PBE gives ordered CdS₀.₅Se₀.₅ (P6₃mc, no. 186) (remark: without LO-TO splitting) a highest zone-center phonon of 276 cm⁻¹.